Simulation summary

According to PET-MAD-S 1.6 (machine-learned potential), SnSi5C6 [P3m1] has a lowest zone-centre optic mode frequency (negative when imaginary) of 92.61 1/cm.
According to PET-MAD-S 1.6 (machine-learned potential), Y2ScBN4 [P2/m] has a lowest zone-centre optic mode frequency (negative when imaginary) of -643.3 1/cm.
At the PET-OMAD-S (machine-learned potential) level, Zn3GaPAs2 [P-6m2] shows a lowest zone-centre optic mode frequency (negative when imaginary) of -67.66 1/cm.
At the CHGNet 0.3.0 (machine-learned potential) level, Ba2GaFeO4F2 [I4/mmm] shows a lowest zone-centre optic mode frequency (negative when imaginary) of -192.4 1/cm.